First-principles data

Q: What does DFT-HSE06 give for a C-for-O substitution (C_O) in magnesium oxide MgO (charge +2, spin 1, about C2v symmetry, nucleus: Mg with 5 O at 2.01 to 2.14 Å and 1 C at 2.29 Å, 2.29 Å from the atom with the most spin, mean of 2 alike) (remark: this charge is never the stable one)?
A: The quadrupole coupling eQVzz/h of ²⁵Mg is 1.20 MHz, the field-gradient asymmetry η is 0.58, the net spin on the atom (in its Voronoi cell) is 0.052 electrons, the net s spin on the atom (in its PAW sphere) is 0.004 electrons, the net p spin on the atom (in its PAW sphere) is 0.008 electrons and the net d spin on the atom (in its PAW sphere) is 0.005 electrons.